DFT results

quartz (SiO₂) [P3₁21, no. 152], (0001) facet, thickness t = 7.3 Å
functional: HSE06@PBE
ionisation energy: 9.88 eV
experiment: SiO2 (amorphous): ionisation energy = 9.4 eV